We ran rev-vdW-DF2 on WMo3Se3Te5 (space group P3m1) and found that its formation enthalpy is -0.36 eV per atom.
We ran LDA on iron ditelluride (space group P3̄m1, #164) and found that its formation enthalpy is -0.02 eV per atom. Measurements on FeTe2 (Pnnm) find a formation enthalpy of -17.2 kcal/mol (298 K).
When wurtzite Si₀.₅Ge₀.₅ (space group P6₃mc, #186) is calculated with r2SCAN (remark: doubtful: it includes the strain energy of another functional's geometry), the formation enthalpy is 0.04 eV per atom.
We ran rVV10 on PbGeSe2 (space group P-6m2) and found that its formation enthalpy is -0.19 eV per atom.
We ran MACE-MPA-0 (machine-learned potential) on KAlZr2O6 (space group Fm-3m) and found that its formation enthalpy is -2.35 eV per atom.
We ran PBE on HfSrAs₆ (space group Cm, #8) and found that its formation enthalpy is -0.36 eV per atom.
When CoMnS (space group P4̄3m, #215) is calculated with BLYP (remark: doubtful: it includes the strain energy of another functional's geometry), the formation enthalpy is 0.16 eV per atom.
We ran r2SCAN on Rb5NaSe3 (space group P-62m) and found that its formation enthalpy is -1.11 eV per atom.
When InN (space group P-6m2) is calculated with PBE+D3 (remark: doubtful: it includes the strain energy of another functional's geometry), the formation enthalpy is 0.60 eV per atom. Experiment gives InN (P63mc) a formation enthalpy of -4.8 kcal/mol, or -0.104 eV/atom (298 K).
When CrHf₄CN₄ (space group R3m, #160) is calculated with r2SCAN (remark: doubtful: it includes the strain energy of another functional's geometry), the formation enthalpy is -1.59 eV per atom.
We ran PBE on PZT 50/50 (space group Pmm2, #25) and found that its formation enthalpy is -2.40 eV per atom.
When Cs2PbPBr (space group Cmmm) is calculated with LDA, the formation enthalpy is -0.83 eV per atom.
When Zr₂BiNaO₆ (space group P4mm, #99) is calculated with r2SCAN, the formation enthalpy is -2.81 eV per atom.
When Ga₃PAs₂ (space group P3m1, #156) is calculated with PET-OMAD-S (machine-learned potential), the formation enthalpy is -0.33 eV per atom.
We ran PET-OMat-S (machine-learned potential) on Y₂MgS₄ (space group P6̄m2, #187) and found that its formation enthalpy is -1.68 eV per atom.
We ran PBE+U on MnAgOF₃ (space group P2₁, #4) and found that its formation enthalpy is -1.93 eV per atom.
When Ge₅HfN₈ (space group I4̄, #82) is calculated with PBE (remark: doubtful: it includes the strain energy of another functional's geometry), the formation enthalpy is -0.19 eV per atom.
We ran PBE on Ca2BiTaO6 (space group I4/m) (remark: doubtful: it includes the strain energy of another functional's geometry) and found that its formation enthalpy is -2.46 eV per atom.
We ran LDA on Mo₂TaCN₂ (space group Amm2, #38) (remark: doubtful: it includes the strain energy of another functional's geometry) and found that its formation enthalpy is -0.85 eV per atom.
When Zn₂AgAuPd₂ (space group P6̄m2, #187) is calculated with PBE, the formation enthalpy is -0.27 eV per atom.
We ran LDA on TiZrSn₂O₆ (space group Pmm2, #25) and found that its formation enthalpy is -2.65 eV per atom.
When MoIn₈SSe₆ (space group P3m1, #156) is calculated with r²SCAN+rVV10, the formation enthalpy is -0.40 eV per atom.
We ran LDA on Mo3NbS8 (space group P-6m2) (remark: doubtful: it includes the strain energy of another functional's geometry) and found that its formation enthalpy is -1.22 eV per atom.
We ran rev-vdW-DF2 on In₃BiSe₂Te₄ (space group R3m, #160) and found that its formation enthalpy is -0.30 eV per atom.
We ran PET-OMat-S (machine-learned potential) on Ga₂Ni₉Nb (space group P4/mmm, #123) and found that its formation enthalpy is -0.31 eV per atom.
We ran rVV10 on alpha-molybdenum(VI) oxide and found that its formation enthalpy is -2.09 eV per atom. In the lab, it shows a formation enthalpy of -180.3 kcal/mol (orthorhombic MoO3 type, 298 K).
When Hg2SSe (space group Cm) is calculated with PBEsol, the formation enthalpy is -0.22 eV per atom.
When NiAsS (space group Immm) is calculated with vdW-DF-C09, the formation enthalpy is -0.17 eV per atom.
When CaGe₄S₅ (space group I4/mmm, #139) is calculated with PET-OMat-S (machine-learned potential), the formation enthalpy is -0.58 eV per atom.
When Co₂Th (space group P6/mmm, #191) is calculated with rVV10, the formation enthalpy is -0.26 eV per atom.
We ran PW91 on fluorite-type lanthanum dihydride (space group Fm3̄m, #225) (CaF2-type starting structure) and found that its formation enthalpy is -0.65 eV per atom. Experimentally, it has a formation enthalpy of -49.6 kcal/mol (from dissociation pressures).
We ran PET-MAD-S 1.6 (machine-learned potential) on In₄PAs₂Sb (space group Pm, #6) and found that its formation enthalpy is -0.31 eV per atom.